Simulation summary

NiIrFeV (space group Pmmm), biaxially strained by +0.5% in the (001) plane / LDA (remark: doubtful) / computed Eg 0.0 eV
Pb3CdSnTe5 (space group R3m), +1.6% biaxial strain in the (0001) plane, other dimensions held / HSE06 / computed Eg 0.9 eV
RhCo3Ni2 (space group Amm2) / r2SCAN / computed Eg 0.0 eV
In8Al2P8BiSb (space group Pm), -1% biaxial strain in the (010) plane / HSE06 / computed Eg 0.6 eV